DFT results

crystal; space group; theory; remark; highest phonon wavenumber at q = 0 (without LO–TO splitting) [cm⁻¹]
Al4Mo3Nb; Pm; GGA-PBEsol; without LO-TO splitting; 371